{"compound": "rhombohedral Sc2NO", "space_group": "R-3m, no. 166", "system": "point defect Lu_Sc, 1 of 26 replaced", "method": "DFT-r2SCAN", "substitution energy E_sub [eV]": 0.5}
{"compound": "CuHfNS", "space_group": "R-3m", "system": "O substituting for S, 1 in 8", "method": "DFT-r2SCAN", "substitution energy E_sub [eV]": -0.8}
{"compound": "SrAl3Si", "space_group": "I4mm", "system": "Sb substituting for Si, 1 in 5", "method": "PET-MAD-S 1.6 (machine-learned potential)", "substitution energy E_sub [eV]": 0.2}
{"compound": "orthorhombic CsRbAuP", "space_group": "Amm2, no. 38", "system": "point defect Te_P (6-fold site), 1 of 8 replaced", "method": "DFT-r2SCAN", "remark": "doubtful", "substitution energy E_sub [eV]": 0.1}
{"compound": "tetragonal Co4AgAl5", "space_group": "P4/mmm, no. 123", "system": "point defect Au_Ag, 1 of 4 replaced", "method": "DFT-PBEsol", "substitution energy E_sub [eV]": -0.5}
{"compound": "AgCuAl2", "space_group": "P3m1", "system": "Ga substituting for Al (next to 3 Ag and 9 Al), 1 in 18", "method": "DFT-HSE06", "substitution energy E_sub [eV]": 0.1}
{"compound": "tetragonal BaIn2Sb", "space_group": "P4mm, no. 99", "system": "point defect Sn_In, 1 of 16 replaced", "method": "vdW-DF", "remark": "doubtful: it includes the strain energy of another functional's geometry", "substitution energy E_sub [eV]": 0.3}
{"compound": "tetragonal MnAu2Al", "space_group": "P4/mmm, no. 123", "system": "point defect Re_Mn, 1 of 8 replaced", "method": "WC", "remark": "not the ground state; doubtful: it includes the strain energy of another functional's geometry", "substitution energy E_sub [eV]": 1.8}
{"compound": "monoclinic Mg3Sn2ZnO6", "space_group": "Pm, no. 6", "system": "point defect Pb_Sn (site 1 of 2), 1 of 4 replaced", "method": "DFT (LDA)", "remark": "doubtful: it includes the strain energy of another functional's geometry", "substitution energy E_sub [eV]": 0.1}
{"compound": "hexagonal Zr2Pt2GaAl", "space_group": "P-6m2, no. 187", "system": "point defect Ge_Ga, 1 of 6 replaced", "method": "DFT-PBEsol", "substitution energy E_sub [eV]": 0.0}
{"compound": "tetragonal Zr4NiGa", "space_group": "I422, no. 97", "system": "point defect Zn_Ni, 1 of 4 replaced", "method": "MACE-MPA-0 (machine-learned potential)", "substitution energy E_sub [eV]": 0.3}
{"compound": "orthorhombic BaMg5Al2", "space_group": "Immm, no. 71", "system": "point defect Si_Al, 1 of 16 replaced", "method": "DFT-PBEsol", "substitution energy E_sub [eV]": -0.5}
{"compound": "orthorhombic W7Mo5", "space_group": "Cmmm, no. 65", "system": "vanadium-for-tungsten substitution (site 2 of 3), 1 of 14 replaced", "method": "DFT-PBEsol", "substitution energy E_sub [eV]": -0.4}
{"compound": "tetragonal BaCaAu2", "space_group": "P4/mmm, no. 123", "system": "point defect Sr_Ca, 1 of 8 replaced", "method": "DFT-PBEsol", "substitution energy E_sub [eV]": 0.2}
{"compound": "triclinic In3B2As4Sb", "space_group": "P1, no. 1", "system": "point defect Se_As (site 2 of 4), 1 of 16 replaced", "method": "DFT-PBEsol", "remark": "doubtful", "substitution energy E_sub [eV]": -0.2}
{"compound": "MgIr2Sn2", "space_group": "P2/c", "system": "Sb substituting for Sn (4-fold site), 1 in 12", "method": "DFT-HSE06", "remark": "doubtful: it includes the strain energy of another functional's geometry", "substitution energy E_sub [eV]": 0.1}
{"compound": "cubic Co3Sn7", "space_group": "Im-3m, no. 229", "system": "point defect Cd_Sn (7-fold site), 1 of 28 replaced", "method": "DFT-r2SCAN", "remark": "doubtful", "substitution energy E_sub [eV]": -0.1}
{"compound": "orthorhombic La2Pt3AgGe4", "space_group": "C222, no. 21", "system": "point defect Zn_Ge (site 3 of 3), 1 of 12 replaced", "method": "SOGGA", "remark": "doubtful: it includes the strain energy of another functional's geometry", "substitution energy E_sub [eV]": 1.0}
{"compound": "chalcopyrite AgAlSe2", "space_group": "I-42d, no. 122", "system": "point defect Sb_Se, 1 of 16 replaced", "method": "BLYP", "remark": "doubtful: it includes the strain energy of another functional's geometry", "substitution energy E_sub [eV]": 2.0}
{"compound": "orthorhombic La2Pd3ZnSn4", "space_group": "C222, no. 21", "system": "point defect Ge_Sn (site 1 of 3), 1 of 12 replaced", "method": "DFT-PBEsol", "substitution energy E_sub [eV]": 0.1}
{"compound": "1T-PtSe2", "space_group": "P-3m1, no. 164", "system": "point defect Fe_Pt, 1 of 9 replaced", "method": "rev-vdW-DF2", "substitution energy E_sub [eV]": 0.3}
{"compound": "tetragonal CrCuAl", "space_group": "P4/nmm, no. 129", "system": "point defect Zn_Al, 1 of 8 replaced", "method": "DFT-HSE06", "substitution energy E_sub [eV]": 0.7}
{"compound": "Hf3S4Se2", "system": "Y substituting for Hf in a sheet, 1 in 12", "method": "DFT-r2SCAN", "remark": "doubtful", "substitution energy E_sub [eV]": 0.2}
{"compound": "orthorhombic MgPt3", "space_group": "Cmmm, no. 65", "system": "point defect Li_Mg, 1 of 8 replaced", "method": "DFT-PBEsol", "substitution energy E_sub [eV]": 0.4}
{"compound": "Ga2AlAsSb2", "space_group": "Pm", "system": "Zn substituting for Ga (site 1 of 4), 1 in 8", "method": "DFT-r2SCAN", "substitution energy E_sub [eV]": 0.6}
{"compound": "trigonal YSb4Te7", "space_group": "P-3m1, no. 164", "system": "point defect Bi_Sb (3-fold site), 1 of 12 replaced", "method": "r2SCAN+rVV10", "remark": "doubtful: it includes the strain energy of another functional's geometry", "substitution energy E_sub [eV]": -0.3}
{"compound": "monoclinic Hf2WTiO8", "space_group": "Pm, no. 6", "system": "point defect N_O (site 6 of 8), 1 of 16 replaced", "method": "DFT-r2SCAN", "remark": "doubtful", "substitution energy E_sub [eV]": 2.5}
{"compound": "monoclinic SrNb2V2O11", "space_group": "Cm, no. 8", "system": "point defect Ta_V (site 1 of 2), 1 of 4 replaced", "method": "r2SCAN+rVV10", "substitution energy E_sub [eV]": -0.8}
{"compound": "orthorhombic MgVO3", "space_group": "Cmcm, no. 63", "system": "point defect Mn_Mg, 1 of 6 replaced", "method": "r2SCAN+rVV10", "substitution energy E_sub [eV]": 2.1}
{"compound": "rhombohedral AgNiTe2", "space_group": "R-3m, no. 166", "system": "point defect Pb_Ag, 1 of 7 replaced", "method": "DFT-HSE06", "remark": "doubtful", "substitution energy E_sub [eV]": 0.1}
{"compound": "CsBi2Br7", "space_group": "P-1", "system": "Pb substituting for Bi (site 2 of 2), 1 in 8", "method": "DFT-HSE06", "substitution energy E_sub [eV]": 0.9}
{"compound": "monoclinic Hf4Zr3C7", "space_group": "Cm, no. 8", "system": "point defect B_C (site 4 of 7), 1 of 21 replaced", "method": "DFT-PBEsol", "substitution energy E_sub [eV]": 1.1}